First-principles data

We ran DFT (r2SCAN) on MoPd3 (R-3m) and found that its spin polarisation of the current, negative for the minority spin is 0.00 %, its lowest plasma frequency of any direction is 4.91 eV, its highest plasma frequency of any direction is 7.26 eV, its resistivity times mean free path is 6.5 10⁻¹⁶ Ω m², its resistivity times mean free path, along the best axis is 5.2 10⁻¹⁶ Ω m² and its resistivity times mean free path, along the worst axis is 12.5 10⁻¹⁶ Ω m².
We ran r2SCAN+rVV10 on trigonal LiHf3Se6 (P-31m, no. 162) and found that its spin polarisation of the current, negative for the minority spin is 0.00 %, its root-mean-square Fermi velocity is 4.79 10⁵ m/s, its lowest plasma frequency of any direction is 0.94 eV, its resistivity times mean free path is 32.8 10⁻¹⁶ Ω m², its resistivity times mean free path, along the best axis is 22.9 10⁻¹⁶ Ω m² and its resistivity times mean free path, along the worst axis is 241.6 10⁻¹⁶ Ω m².
We ran DFT (r2SCAN) on orthorhombic K2SnSb (Pbcm, no. 57) and found that its spin polarisation of the current, negative for the minority spin is 0.00 %, its lowest plasma frequency of any direction is 0.51 eV, its highest plasma frequency of any direction is 3.68 eV, its resistivity times mean free path is 89.2 10⁻¹⁶ Ω m², its resistivity times mean free path, along the best axis is 34.5 10⁻¹⁶ Ω m² and its resistivity times mean free path, along the worst axis is 485.9 10⁻¹⁶ Ω m².
We ran DFT (r2SCAN) on orthorhombic Ba4Nb14O23 (Cmmm, no. 65) and found that its spin polarisation of the current, negative for the minority spin is 0.00 %, its lowest plasma frequency of any direction is 1.05 eV, its highest plasma frequency of any direction is 2.94 eV, its resistivity times mean free path is 41.8 10⁻¹⁶ Ω m², its resistivity times mean free path, along the best axis is 19.9 10⁻¹⁶ Ω m² and its resistivity times mean free path, along the worst axis is 94.9 10⁻¹⁶ Ω m².
We ran DFT (r2SCAN) on monoclinic Hf3ZrN (Cm, no. 8) and found that its spin polarisation of the current, negative for the minority spin is 0.00 %, its lowest plasma frequency of any direction is 1.03 eV, its highest plasma frequency of any direction is 1.94 eV, its resistivity times mean free path is 62.4 10⁻¹⁶ Ω m², its resistivity times mean free path, along the best axis is 37.9 10⁻¹⁶ Ω m² and its resistivity times mean free path, along the worst axis is 110.3 10⁻¹⁶ Ω m².
We ran DFT (r2SCAN) on cubic Y4RuIn3 (Im-3m, no. 229) and found that its spin polarisation of the current, negative for the minority spin is 0.00 %, its lowest plasma frequency of any direction is 2.94 eV, its highest plasma frequency of any direction is 2.94 eV, its resistivity times mean free path is 19.8 10⁻¹⁶ Ω m², its resistivity times mean free path, along the best axis is 19.8 10⁻¹⁶ Ω m² and its resistivity times mean free path, along the worst axis is 19.8 10⁻¹⁶ Ω m².
We ran r2SCAN+rVV10 on tetragonal HoCu2Ge2 (I4/mmm, no. 139) and found that its spin polarisation of the current, negative for the minority spin is 0.00 %, its root-mean-square Fermi velocity is 8.22 10⁵ m/s, its lowest plasma frequency of any direction is 4.33 eV, its resistivity times mean free path is 18.7 10⁻¹⁶ Ω m², its resistivity times mean free path, along the best axis is 18.7 10⁻¹⁶ Ω m² and its resistivity times mean free path, along the worst axis is 18.9 10⁻¹⁶ Ω m².
We ran r2SCAN+rVV10 on orthorhombic Ba3CdGa (Cmcm, no. 63) and found that its spin polarisation of the current, negative for the minority spin is 0.00 %, its root-mean-square Fermi velocity is 4.28 10⁵ m/s, its lowest plasma frequency of any direction is 1.41 eV, its resistivity times mean free path is 31.0 10⁻¹⁶ Ω m², its resistivity times mean free path, along the best axis is 22.1 10⁻¹⁶ Ω m² and its resistivity times mean free path, along the worst axis is 117.8 10⁻¹⁶ Ω m².
We ran DFT (r2SCAN) on W5Si3 (I4/mcm) and found that its spin polarisation of the current, negative for the minority spin is 0.00 %, its lowest plasma frequency of any direction is 3.43 eV, its highest plasma frequency of any direction is 3.73 eV, its resistivity times mean free path is 15.9 10⁻¹⁶ Ω m², its resistivity times mean free path, along the best axis is 15.2 10⁻¹⁶ Ω m² and its resistivity times mean free path, along the worst axis is 17.7 10⁻¹⁶ Ω m².
When ZrNiSi (Pnma) is calculated with DFT (r2SCAN), the spin polarisation of the current, negative for the minority spin is 0.00 %, the lowest plasma frequency of any direction is 1.03 eV, the highest plasma frequency of any direction is 1.31 eV, the resistivity times mean free path is 93.8 10⁻¹⁶ Ω m², the resistivity times mean free path, along the best axis is 76.4 10⁻¹⁶ Ω m² and the resistivity times mean free path, along the worst axis is 126.5 10⁻¹⁶ Ω m².
When Ta3SiN4 (Pm-3m) is calculated with DFT (r2SCAN), the spin polarisation of the current, negative for the minority spin is 0.00 %, the lowest plasma frequency of any direction is 8.95 eV, the highest plasma frequency of any direction is 8.95 eV, the resistivity times mean free path is 6.0 10⁻¹⁶ Ω m², the resistivity times mean free path, along the best axis is 6.0 10⁻¹⁶ Ω m² and the resistivity times mean free path, along the worst axis is 6.0 10⁻¹⁶ Ω m².
We ran DFT (r2SCAN) on Nb2BS MAX phase and found that its spin polarisation of the current, negative for the minority spin is 0.00 %, its lowest plasma frequency of any direction is 4.43 eV, its highest plasma frequency of any direction is 5.27 eV, its resistivity times mean free path is 13.2 10⁻¹⁶ Ω m², its resistivity times mean free path, along the best axis is 11.6 10⁻¹⁶ Ω m² and its resistivity times mean free path, along the worst axis is 17.9 10⁻¹⁶ Ω m².